We ran r2SCAN+U on Na2CeNiF8 (space group P-1, triclinic) and found that its energy separation to the next valence band of the same spin is 0.10 eV.